Calculated properties

CoNi6Sn (space group P-6m2) | r²SCAN | magnetisation: 0.63 T | spin polarisation at Fermi level: -67 %
Pu3Rb3S8V (space group R-3m) | r2SCAN+rVV10 | magnetisation: 0.44 T | spin polarisation at Fermi level: 100 %
Ba8Sr2Zn (space group Immm) | r²SCAN | magnetisation: 0.013 T | spin polarisation at Fermi level: 7 %
CsCl-type SbTh | r2SCAN+rVV10 | magnetisation: 0.14 T | spin polarisation at Fermi level: -3 %
Mg2Mn3S8Sc (space group C2/m) | r²SCAN | magnetisation: 0.16 T | spin polarisation at Fermi level: 40 %
C18H10Ca2CuO14 (space group P-1) | r2SCAN+rVV10 | magnetisation: 0.026 T
LaMg3Y2 (space group P4/mmm) | r²SCAN | magnetisation: 0.004 T | spin polarisation at Fermi level: 2 %
Bi3CuO6 (space group Cmc21) | r²SCAN | magnetisation: 0.016 T | spin polarisation at Fermi level: 19 %